DFT results

Formula; Space group; Case; Method; Remark; Result; expt.
trigonal Ca2VO3; P-3m1, no. 164; -; r2SCAN+U+rVV10; -; "crystallographic density Dx 4.07 g cm⁻³; energy above the convex hull of competing phases 24 meV per atom"; -
monoclinic VSiO3; C2/c, no. 15; -; r2SCAN+U; -; V/N 11 Å³/atom; -
orthorhombic SiNCl; Pca2_1, no. 29; -; r²SCAN; -; "crystallographic density Dx 2.38 g cm⁻³; energy above the convex hull of competing phases -18 meV per atom; energy of cohesion 4.94 eV atom⁻¹"; -
cubic Zn3BeTe4; P-43m, no. 215; neutral Te vacancy; r2SCAN+rVV10; -; change in total supercell magnetisation on introducing a vacancy 0.00 Bohr magnetons; -
tetragonal holmium oxytelluride; I4/mmm, no. 139; -; HSE06+D3; -; E_f -3.3 eV atom⁻¹; -
triclinic Ca16VSi7O32; P1, no. 1; -; r²SCAN; the magnetic order is undecided; magnetic moment 0.0 μB per atom; -
orthorhombic ZrBi2 (100); Pnnm, no. 58; -; r²SCAN; -; E_surf 0.7 J/m^2; -
La3NiPt; P21/m; (100) surface; r²SCAN; -; E_surf 0.6 J/m^2; -
Mo3Co3N; Fd-3m; -; PBEsol; -; "crystallographic density Dx 9.92 g cm⁻³; energy above the convex hull of competing phases 15 meV per atom; D(EF) 1.30 per eV per atom"; -
RbPbAsO4; Pnma; -; r²SCAN; -; "crystallographic density Dx 5.83 g cm⁻³; energy above the convex hull of competing phases -20 meV per atom; energy of cohesion 4.18 eV atom⁻¹"; -
LaMg2Cu9; P63/mmc; -; r²SCAN; -; "elastic shear modulus 44 GPa; Young modulus 117 GPa"; -
orthorhombic copper barium tin selenide; Ama2, no. 40; -; r²SCAN; -; "crystallographic density Dx 5.43 g cm⁻³; energy above the convex hull of competing phases -1 meV per atom; energy of cohesion 3.78 eV atom⁻¹"; density 5.555 g/cm³ (orthorhombic, X-ray density)
tetragonal Sr5Al3F19; I4/m, no. 87; -; r2SCAN+U ΔSCF, scaled to measurement; -; estimated energy of the first Ce³⁺ 4f–5d absorption band 4.51 eV; -
trigonal GeSb4S7; P-3m1, no. 164; -; evGW0; -; calculated band gap Eg 0.7 eV; -
tetragonal ordered W0.625Mo0.375 (104); P4/mmm, no. 123; -; r²SCAN; -; electron work function 4.7 eV; -
monoclinic Na2MnO2 (100); C2/c, no. 15; -; r²SCAN; on (100), next to Mn; "CH4 dissociation barrier relative to the adsorbed molecule at the r2SCAN level 1.63 eV; CH4 dissociation barrier starting from the gas-phase molecule at the r2SCAN level 1.543 eV; r2SCAN transition-state energy for CH4 dissociation 1.54 eV"; -
tetragonal ordered In0.75Al0.25P; I-42m, no. 121; -; HSE06; -; E_f -0.4 eV atom⁻¹; -
SrTiV2O8; C2/m; -; HSE06; -; calculated band gap Eg 3.8 eV; -
monoclinic Sr3B2S6; C2/c, no. 15; Ag interstitial defect; r2SCAN+rVV10; -; "binding energy for single-Ag insertion -1.99 eV; change in cell volume induced by one extra silver atom 7.2 Å³; net spin moment change of the simulation cell after inserting one silver atom 1 Bohr magnetons"; -
tetragonal CaZnBi2; P4/nmm, no. 129; -; r2SCAN+rVV10; -; "crystallographic density Dx 8.02 g cm⁻³; energy of cohesion 2.70 eV atom⁻¹; D(EF) 0.20 per eV per atom"; -
tetragonal Mg3SnV16O36; I4, no. 79; -; r2SCAN+U; -; E_f -2.4 eV atom⁻¹; -
Rh5Ga2Si; Pbam; -; r²SCAN; -; mean E_vac for a set of vacancies 1.52 eV; -
monoclinic Cu4CdSi2S7; Cc, no. 9; -; r²SCAN; -; V/N 18 Å³/atom; -
orthorhombic Zr4SnC2; Cmcm, no. 63; -; r²SCAN; -; "elastic shear modulus 92 GPa; Young modulus 231 GPa"; -